Simulation summary

r²SCAN+rVV10 gives the reaction Si-O + NH3 → Si-NH2 + H-O of one molecule with one Si-O bond in a-SiO2 after densification (at one 1.62 Å bond picked as typical, with the attacked Si bonded to 4 O, and the leaving O to 2 Si at an angle of 125° to the bond, with the molecule beside it, before it reacts) (remark: the glass is a bond-switching model; other bonds change too) a distance of the departing oxygen atom from the attacked silicon atom of 1.59 Å, a Si–N distance (attacked atom to the molecule's N) of 3.20 Å, an interatomic distance between the reacting molecule's N and the migrating H of 1.01 Å and a d(O_leaving–H_transferred) of 2.46 Å.
r²SCAN+rVV10 predicts that the reaction Si-O + CH3OH → Si-OCH3 + H-O of one molecule with one Si-O bond in a-SiOC (9 at.% C, H-free, Si42C10O64 supercell) (at one 1.67 Å bond picked for a low transition state, with the attacked Si bonded to 4 O, and the leaving O to 2 Si at an angle of 158° to the bond, with the molecule beside it, before it reacts) (remark: the glass is a bond-switching model; other bonds change too) has a distance of the departing oxygen atom from the attacked silicon atom of 1.67 Å, a Si–O distance (attacked atom to the molecule's O) of 5.55 Å, an interatomic distance between the reacting molecule's O and the migrating H of 0.98 Å and a d(O_leaving–H_transferred) of 5.39 Å.
r²SCAN+rVV10 predicts that the reaction Si-O + HCl → Si-Cl + H-O of one molecule with one Si-O bond in a-La2Si2O7 (at one 1.69 Å bond picked as typical, with the attacked Si bonded to 4 O, and the leaving O to 2 Si and 1 La at angles of 90° and 135° to the bond, in the product) (remark: a learned potential made the glass; other bonds change too) has a distance of the departing oxygen atom from the attacked silicon atom of 2.61 Å, a Si–Cl distance (attacked atom to the molecule's Cl) of 2.09 Å, an interatomic distance between the reacting molecule's Cl and the migrating H of 2.88 Å and a d(O_leaving–H_transferred) of 0.99 Å.
r²SCAN+rVV10 predicts that the reaction Si-O + HF → Si-F + H-O of one molecule with one Si-O bond in a-CaMgSi2O6 (at one 1.6 Å bond picked for a low transition state, with the attacked Si bonded to 4 O, and the leaving O to 1 Si and 2 Ca at angles of 94° and 134° to the bond, in the product) (remark: a learned potential made the glass; other bonds change too; the attacked bond doesn't fully break) has a distance of the departing oxygen atom from the attacked silicon atom of 1.70 Å, a Si–F distance (attacked atom to the molecule's F) of 1.84 Å, an interatomic distance between the reacting molecule's F and the migrating H of 2.07 Å and a d(O_leaving–H_transferred) of 1.02 Å.
r²SCAN+rVV10 gives the reaction Si-O + H2 → Si-H + H-O of one molecule with one Si-O bond in amorphous Al2SiO5 (at one 1.57 Å bond picked for a low transition state, with the attacked Si bonded to 4 O, and the leaving O to 1 Si and 1 Al at an angle of 147° to the bond, at the transition state) (remark: a learned potential made the glass; other bonds change too; the highest of 2 saddles; the attacked bond doesn't fully break) a distance of the departing oxygen atom from the attacked silicon atom of 1.68 Å, an internuclear distance r between the target silicon and the molecule's hydrogen atom that attacks it of 1.96 Å, a distance between the attacking H of the molecule and the transferred H of 2.61 Å and a d(O_leaving–H_transferred) of 1.02 Å.
r²SCAN+rVV10 predicts that the reaction Si-O + HCl → Si-Cl + H-O of one molecule with one Si-O bond in a-SiOCN containing 11 at.% H (Si40O40N18C10H14 cell) (at one 1.6 Å bond picked as typical, with the attacked Si bonded to 4 O, and the leaving O to 2 Si at an angle of 142° to the bond, in the product) (remark: the glass is a bond-switching model; the attacked bond doesn't fully break) has a distance of the departing oxygen atom from the attacked silicon atom of 1.80 Å, a Si–Cl distance (attacked atom to the molecule's Cl) of 2.24 Å, an interatomic distance between the reacting molecule's Cl and the migrating H of 2.50 Å and a d(O_leaving–H_transferred) of 1.03 Å.